First-principles data

Q: What does GGA-PBEsol give for ordered Rb0.8Li0.2H (space group R-3m, #166)?
A: The hole effective mass mh* harmonically averaged over directions is 1.250 mₑ.

Task: estimate the GGA-PBEsol result for Cs2AgCl (space group Cmcm) (remark: without LO-TO splitting).
Answer: ω_max(Γ) 136 1/cm

Q: What does r²SCAN give for HfTa2W3C6 (space group P4/mmm)?
A: The mass density is 14.78 g cm⁻³, the mean nearest-neighbour distance is 2.203 Å, the lattice parameter a is 3.136 Å, the lattice constant c is 13.29 Å and the mean distance between the tungsten site and the 6 closest atoms is 2.217 Å.

Task: estimate the HSE result for Cu4PdSr (space group P-6m2, #187).
Answer: calculated bandgap energy 0.00 eV